DFT results

[r2SCAN meta-GGA] Sc3As2Te in #194: mean Bader basin volume (Sc) = 11.5 Å³, mean Bader basin volume (As) = 30.7 Å³, mean Bader basin volume (Te) = 36.5 Å³
[r2SCAN meta-GGA] Ba2MgC6O6N6 in #148: mean Bader basin volume (Ba) = 23.9 Å³, mean Bader basin volume (Mg) = 4.9 Å³, mean Bader basin volume (C) = 4.0 Å³, mean Bader basin volume (O) = 14.1 Å³, mean Bader basin volume (N) = 13.0 Å³
[r2SCAN meta-GGA] YCu2In in Pmma: mean Bader basin volume (Y) = 16.6 Å³, mean Bader basin volume (Cu) = 15.2 Å³, mean Bader basin volume (In) = 27.5 Å³
[r2SCAN meta-GGA] CaGaAl in C2/m: mean Bader basin volume (Ca) = 14.7 Å³, mean Bader basin volume (Ga) = 29.9 Å³, mean Bader basin volume (Al) = 20.3 Å³
[r2SCAN+rVV10] RbAg2Br2Cl in P21/m: mean Bader basin volume (Rb) = 29.1 Å³, mean Bader basin volume (Ag) = 20.4 Å³, mean Bader basin volume (Br) = 35.1 Å³, mean Bader basin volume (Cl) = 31.8 Å³
[r2SCAN meta-GGA] ordered LaIn0.5Ga0.5O3 in #14: mean Bader basin volume (La) = 17.8 Å³, mean Bader basin volume (In) = 11.0 Å³, mean Bader basin volume (Ga) = 6.9 Å³, mean Bader basin volume (O) = 12.7 Å³
[r2SCAN meta-GGA] La3Rh9B2As in #164: mean Bader basin volume (La) = 19.2 Å³, mean Bader basin volume (Rh) = 18.3 Å³, mean Bader basin volume (B) = 6.7 Å³, mean Bader basin volume (As) = 14.5 Å³
[r2SCAN meta-GGA] EuPdTeO6 in #149: mean Bader basin volume (Eu) = 17.0 Å³, mean Bader basin volume (Pd) = 11.9 Å³, mean Bader basin volume (Te) = 8.6 Å³, mean Bader basin volume (O) = 14.0 Å³
[r2SCAN meta-GGA] TiMnB3 in #63: mean Bader basin volume (Ti) = 8.0 Å³, mean Bader basin volume (Mn) = 9.5 Å³, mean Bader basin volume (B) = 8.4 Å³
[r2SCAN meta-GGA] K3GeO3(NH2) in #2: mean Bader basin volume (K) = 19.7 Å³, mean Bader basin volume (Ge) = 8.5 Å³, mean Bader basin volume (O) = 18.0 Å³, mean Bader basin volume (N) = 18.8 Å³, mean Bader basin volume (H) = 3.4 Å³
[r2SCAN meta-GGA] Ba3SrRhO6 in #167: mean Bader basin volume (Ba) = 23.5 Å³, mean Bader basin volume (Sr) = 16.8 Å³, mean Bader basin volume (Rh) = 11.1 Å³, mean Bader basin volume (O) = 14.2 Å³
[r2SCAN meta-GGA] V2MnCoIr2Ga2 in #115: mean Bader basin volume (V) = 9.6 Å³, mean Bader basin volume (Mn) = 11.4 Å³, mean Bader basin volume (Co) = 12.0 Å³, mean Bader basin volume (Ir) = 20.4 Å³, mean Bader basin volume (Ga) = 11.6 Å³
[r2SCAN meta-GGA] CaMgS2 in #166: mean Bader basin volume (Ca) = 12.8 Å³, mean Bader basin volume (Mg) = 5.9 Å³, mean Bader basin volume (S) = 31.1 Å³
[r2SCAN+U] Ba2CeWO6 in #2: mean Bader basin volume (Ba) = 23.5 Å³, mean Bader basin volume (Ce) = 17.0 Å³, mean Bader basin volume (W) = 9.6 Å³, mean Bader basin volume (O) = 14.1 Å³
[r2SCAN meta-GGA] HfTi3Pd2 in P4mm: mean Bader basin volume (Hf) = 18.6 Å³, mean Bader basin volume (Ti) = 12.6 Å³, mean Bader basin volume (Pd) = 21.7 Å³
[r2SCAN meta-GGA] Y13Sc3 in #38: mean Bader basin volume (Y) = 31.3 Å³, mean Bader basin volume (Sc) = 30.5 Å³
[r2SCAN meta-GGA] TbMoO4F in #14: mean Bader basin volume (Tb) = 13.2 Å³, mean Bader basin volume (Mo) = 10.3 Å³, mean Bader basin volume (O) = 15.2 Å³, mean Bader basin volume (F) = 14.1 Å³
[r2SCAN meta-GGA] La6CuAg5 in Cmmm: mean Bader basin volume (La) = 24.8 Å³, mean Bader basin volume (Cu) = 26.5 Å³, mean Bader basin volume (Ag) = 30.1 Å³
[r2SCAN meta-GGA] TiPt3Cu2 in #65: mean Bader basin volume (Ti) = 8.7 Å³, mean Bader basin volume (Pt) = 17.9 Å³, mean Bader basin volume (Cu) = 10.6 Å³
[r2SCAN+rVV10] Ca3GaAs3 in Cmce: mean Bader basin volume (Ca) = 14.7 Å³, mean Bader basin volume (Ga) = 15.0 Å³, mean Bader basin volume (As) = 38.3 Å³
[r2SCAN meta-GGA] LaYbS3 in #62: mean Bader basin volume (La) = 21.4 Å³, mean Bader basin volume (Yb) = 14.0 Å³, mean Bader basin volume (S) = 29.2 Å³
[r2SCAN meta-GGA] YRe4Si2 in #136: mean Bader basin volume (Y) = 13.8 Å³, mean Bader basin volume (Re) = 17.8 Å³, mean Bader basin volume (Si) = 13.4 Å³
[r2SCAN+U+rVV10] MnO2 in R-3m: mean Bader basin volume (Mn) = 6.8 Å³, mean Bader basin volume (O) = 12.3 Å³
[r2SCAN meta-GGA] NaCuCdF6 in #163: mean Bader basin volume (Na) = 8.5 Å³, mean Bader basin volume (Cu) = 7.0 Å³, mean Bader basin volume (Cd) = 15.0 Å³, mean Bader basin volume (F) = 14.8 Å³
[r2SCAN+U] K2NaTiF6 in #71: mean Bader basin volume (K) = 19.3 Å³, mean Bader basin volume (Na) = 7.3 Å³, mean Bader basin volume (Ti) = 7.8 Å³, mean Bader basin volume (F) = 15.4 Å³
[r2SCAN+rVV10] BaLaCuTe2S in Cmcm: mean Bader basin volume (Ba) = 27.6 Å³, mean Bader basin volume (La) = 21.7 Å³, mean Bader basin volume (Cu) = 16.2 Å³, mean Bader basin volume (Te) = 41.5 Å³, mean Bader basin volume (S) = 28.5 Å³
[r2SCAN meta-GGA] Mg5Ag3In in #193: mean Bader basin volume (Mg) = 7.1 Å³, mean Bader basin volume (Ag) = 38.1 Å³, mean Bader basin volume (In) = 26.9 Å³
[r2SCAN meta-GGA] CaRuRhGe2 in #119: mean Bader basin volume (Ca) = 13.5 Å³, mean Bader basin volume (Ru) = 19.9 Å³, mean Bader basin volume (Rh) = 19.9 Å³, mean Bader basin volume (Ge) = 18.2 Å³
[r2SCAN meta-GGA] V2FePt3 in #65: mean Bader basin volume (V) = 9.8 Å³, mean Bader basin volume (Fe) = 10.7 Å³, mean Bader basin volume (Pt) = 18.4 Å³
[r2SCAN meta-GGA] Ta2VFe5B2 in #127: mean Bader basin volume (Ta) = 12.6 Å³, mean Bader basin volume (V) = 9.7 Å³, mean Bader basin volume (Fe) = 11.5 Å³, mean Bader basin volume (B) = 8.2 Å³
[r2SCAN meta-GGA] BaMg2Pd3 in P6/mmm: mean Bader basin volume (Ba) = 26.8 Å³, mean Bader basin volume (Mg) = 6.6 Å³, mean Bader basin volume (Pd) = 28.2 Å³
[r2SCAN meta-GGA] V2Mo5Cr in #55: mean Bader basin volume (V) = 10.9 Å³, mean Bader basin volume (Mo) = 16.4 Å³, mean Bader basin volume (Cr) = 12.9 Å³